First-principles data

Calculations on a (10-1)-oriented surface of Ba₂Pd₃PtTl₂In₂ (C2, No. 5) with RPBE (remark: on (10−1), C next to Pt, O to Ba, In and Pd) yield a dissociative chemisorption energy of CO₂ with fragments on neighbouring sites at the RPBE level of 0.16 eV.
Calculations on a (112)-oriented surface of Pt₂CuAl (I4/mmm, No. 139) with RPBE (remark: on (112), C next to Pt, O to Al, Cu and Pt) yield a dissociative chemisorption energy of CO₂ with fragments on neighbouring sites at the RPBE level of 0.27 eV.
Calculations on a (111)-oriented surface of La₂Pd₆Cu (Fm-3m, No. 225) with RPBE (remark: on (111), nearest to La and Pd) yield a dissociative chemisorption energy of CO₂ with fragments on neighbouring sites at the RPBE level of -0.07 eV.
With RPBE, we obtain for the (100) surface of Ni3ZnN (Pm-3m) (remark: on the NiZn side of (100), C next to Ni, O to Ni and Zn) a dissociative chemisorption energy of CO₂ with fragments on neighbouring sites at the RPBE level of -0.12 eV.
Calculations on the (001) surface of MgV10Cu7 (Amm2) with RPBE (remark: on the MgCu side of (001), C next to Cu, O to Cu and Mg) yield a dissociative chemisorption energy of CO₂ with fragments on neighbouring sites at the RPBE level of -0.36 eV.